Calculated properties

compound	space group	system	experimental value	theory	remark	result
rhombohedral ordered MgS0.8Se0.2	R3m	(11-20) face, t_film = 8.1 Å	-	HSE06	-	calculated band gap 4.05 eV
triclinic Ru3Ga4	P-1	neutral Ru vacancy (10-fold site), 35-atom host supercell, Ga-rich regime	-	r2SCAN	doubtful: it includes the strain energy of another functional's geometry	formation energy 0.60 eV
monoclinic ordered Sn0.75Si0.25O2	P2	-	-	PBEsol	-	shear modulus (Hill average) 95.38 GPa; Young's modulus (Hill average) 248.3 GPa; highest zone-centre vibration of the computed cell 756.0 cm⁻¹; energy of mixing from SnO2 and SiO2 in the Pbcn structure 57.58 meV/atom; Poisson's ratio (Hill average) 0.302; longitudinal speed of sound in a polycrystal 7.150 km/s
rhombohedral PTaC2	R3m	(11-20) face, t_film = 6.1 Å	-	PBEsol	doubtful: the cells may differ in a second way, such as a distortion that only some of them made, so their differences needn't come from the stated change	surface energy 1.51 J/m2
ScTlS2	P63/mmc	-	-	PET-OMat-S (machine-learned potential)	-	formation energy -1.38 eV/atom
rhombohedral ordered Zr0.5Ti0.5N	R-3m	(10-10) face, t_film = 4.5 Å	-	PBE	-	mean distance to the nearest neighbour 2.003 Å; distance between the film's outermost nuclei 3.420 Å; shortest distance between two atoms 1.900 Å
GeBiSbTe4	-	2D form	-	RPBE	doubtful	electron affinity 3.87 eV
trigonal PdTeSe	P3m1	S incorporated on the Se sublattice, site fraction 1/9	-	PBE	-	substitution energy 0.25 eV
orthorhombic IrCu2Al3	Cmmm	(010) face, t_film = 18.8 Å	-	r2SCAN	-	density of states within about 0.2 eV of the Fermi level 0.300 states/eV per atom
tetragonal SiSe2	I-42d	(110) face, t_film = 6.3 Å	-	WC	-	electron affinity 4.23 eV
beta-SiC	-	(110) face, 4.6 Å layer with hydrogen surface passivation	-	LDA	-	electron affinity 2.57 eV
chalcopyrite AgGaS2	-	(110) face, t_film = 12.0 Å	-	rSCAN	-	ionization energy 6.30 eV
rhombohedral HfZr2Se6	R-3	2D form, thickness 1 layer	-	LDA	-	calculated smallest direct gap 1.132 eV
orthorhombic AlGa2N3	Fmm2	2D form, layer count 3	-	rVV10	-	electron affinity 3.84 eV
trigonal InGa3Se3S	P3m1	-	-	PBE0@PBE	-	calculated widest gap near the Fermi level 2.123 eV; calculated gap between filled and empty levels 2.123 eV
CuGaI4	I-4	neutral Ga-on-Cu antisite, 30-atom cell, from the pure elements	-	PBEsol	-	formation energy 0.47 eV
Pt2Ni6GeSi3	Pm	-	-	r²SCAN+SOC	-	density of states within about 0.4 eV of the Fermi level 0.364 states/eV per atom
tetragonal IrCuAl4	I422	Ga incorporated on the Al sublattice, site fraction 1/16	-	r2SCAN	-	density of states within about 0.4 eV of the Fermi level 0.374 states/eV per atom
GaAlN2	P3m1	(11-20) surface, 4.8 Å film	-	PBE	-	surface energy 2.00 J/m2
rocksalt NbC	Fm-3m	(001) face, t_film = 17.8 Å	NbC (Fm-3m): mean surface energy 2.35 J/m²	PBEsol	-	surface energy 1.65 J/m2
tetragonal Pb3Se2Te	I4/mmm	(110) face, t_film = 9.3 Å	-	PBEsol	-	electron affinity 3.87 eV
trigonal ordered Ge1.5Si1.5C	P3m1	Al incorporated on the Ge sublattice (next to 1 Ge and 3 Si), site fraction 1/12	-	r2SCAN	-	lattice constant a 3.522 Å; lattice constant c 11.98 Å; mean distance from the doped site to its 4 nearest neighbours 2.330 Å; change in volume per atom -0.069 %
SrCa5Nb2O8	I4/mmm	-	-	PBE	doubtful	density of states within about 0.4 eV of the Fermi level 0.399 states/eV per atom
orthorhombic RuB2	-	(100) face, t_film = 7.1 Å	-	LDA	doubtful: it includes the strain energy of another functional's geometry	surface energy 3.05 J/m2